Simulation summary

We ran ensemble Monte Carlo (on r²SCAN's valleys corrected by HSE06) on chalcopyrite CuGaTe2 (space group I-42d) (bands: hse06, direction: fastest, kelvin: 300, field: 100, length: 50) and found that its average electron velocity over the first 50 nm at 100 kV/cm is 1.29 10⁷ cm/s and its electron mobility parallel to the electric field (Monte Carlo) is 4100 cm²/Vs.